DFT results

At the ωB97M-V//r²SCAN+rVV10 level, the etch reaction AlF3(s) + 2 pyridine(g) → AlF3(py)2(g) (py = pyridine) of bulk AlF3 in R-3c (remark: only r2SCAN+rVV10 has a lab check's verdict) shows an overall energy of reaction per atom etched of 0.48 eV.
At the ωB97M-V//r²SCAN+rVV10 level, the reaction Hf* + 4 F* + H(Me2amd)(g) → Hf vacancy + HfF3(Me2amd)(g) + HF(g) (Me2amd = N,N'-dimethylacetamidinate) at a top Hf atom (originally bonded to 6 F) on amorphous HfF4 (1.39 nm² cell) (remark: r2SCAN+rVV10 missed its lab check on which materials etch; one site of one small amorphous model) shows an overall energy of reaction per atom etched of 3.20 eV.
At the RPBE//r²SCAN+rVV10 level, the reaction Ni* + 2 Cl* + 2 CH4(g) → Ni vacancy + Ni(CH3)2(g) + 2 HCl(g) at a top Ni atom (originally bonded to 5 Cl) on NiCl2 (10-14) (1.44 nm² surface cell) (remark: r2SCAN+rVV10 missed its lab check on which materials etch; another spin state is close in energy; its electronic state is in doubt) shows an overall energy of reaction per atom etched of 4.49 eV.
At the rev-vdW-DF2//r²SCAN+rVV10 level, the etch reaction 1/2 In2O3(s) + 3 HCl(g) + 2 PMe3(g) → InCl3(PMe3)2(g) + 1.5 H2O(g) of In2O3 bulk phase in Ia-3 (remark: only r2SCAN+rVV10 has a lab check's verdict) shows an overall energy of reaction per atom etched of -2.67 eV.
According to RPBE//r²SCAN+rVV10, the reaction Zr* + 4 F* + 4 C2H6(g) → Zr vacancy + Zr(C2H5)4(g) + 4 HF(g) at a top Zr atom (originally bonded to 6 F) on (100) surface of β-ZrF4 (1.54 nm² surface cell) (remark: r2SCAN+rVV10 missed its lab check on which materials etch) has an overall energy of reaction per atom etched of 11.00 eV.
At the r²SCAN+rVV10 level, the etch reaction 1/2 Al2O3(s) + 3 Hacnac(g) → Al(acnac)3(g) + 1.5 H2O(g) (acnac = 4-iminopent-2-en-2-olate) of bulk Al2O3 in R-3c shows an overall energy of reaction per atom etched of 0.48 eV.
At the r²SCAN+rVV10 level, the reaction Hf* + 4 Cl* + 4 CH3OH(g) → Hf vacancy + Hf(OCH3)4(g) + 4 HCl(g) at a top Hf atom (originally bonded to 4 O and 3 Cl) on chlorinated m-HfO2(-111) with 9.2 Cl/nm² (1.31 nm² surface cell) (remark: this method missed its lab check on which materials etch; includes the strain of a crowded layer; may include a rearrangement of the surface) shows an overall energy of reaction per atom etched of 2.63 eV.
At the rev-vdW-DF2//r²SCAN+rVV10 level, the reaction Zn* + 2 HCl(g) + PMe3(g) → Zn vacancy holding 2 H + ZnCl2(PMe3)(g) at a top Zn atom (originally bonded to 3 O) on bare (10-10) surface of wurtzite ZnO (1.34 nm² surface cell) (remark: not checked against measurements) shows an overall energy of reaction per atom etched of -2.21 eV.
At the RPBE//r²SCAN+rVV10 level, the reaction Sc* + 3 F* + Sn(acac)2(g) → Sc vacancy + ScF2(acac)(g) + SnF(acac)(g) at a top Sc atom (originally bonded to 5 F) on (100) ScF3 at the fivefold site (1.62 nm² surface cell) (remark: r2SCAN+rVV10 missed its lab check on which materials etch; the vacancy's form may be peculiar to r2SCAN+rVV10) shows an overall energy of reaction per atom etched of 3.41 eV.
According to RPBE//r²SCAN+rVV10, the etch reaction ZrO2(s) + 4 Hacac(g) → Zr(acac)4(g) + 2 H2O(g) of bulk ZrO2 in P21/c (remark: only r2SCAN+rVV10 has a lab check's verdict) has an overall energy of reaction per atom etched of 0.42 eV.
According to rev-vdW-DF2//r²SCAN+rVV10, the reaction La* + 3 F* + H2(g) → La vacancy + LaHF2(g) + HF(g) at a top La atom (originally bonded to 9 F) on LaF3 (0001) (1.33 nm² surface cell) (remark: r2SCAN+rVV10 missed its lab check on which materials etch) has an overall energy of reaction per atom etched of 7.81 eV.
According to r²SCAN+rVV10, the etch reaction Cu(s) + 2 HCl(g) + N2H4(g) → CuCl2(N2H4)(g) + H2(g) of bulk Cu in Fm-3m has an overall energy of reaction per atom etched of -0.02 eV.